Calculated properties

1. single Li atom on free-standing monolayer 1H-WSe2 with a V_WSe3 vacancy complex (one W and three neighbouring Se, cut from the upper face), relaxed adsorption geometry, approach from above: r2SCAN+rVV10 (remark: this method missed its lab check) Δz from the sheet mid-plane (positive upward) 0.67 angstrom
2. one Pd adatom on free-standing monolayer h-BN with a Stone-Wales defect, relaxed adsorption geometry, approach from above: r2SCAN+rVV10 (remark: this method missed its lab check; the atom heals the defect) Δz from the sheet mid-plane (positive upward) 1.85 angstrom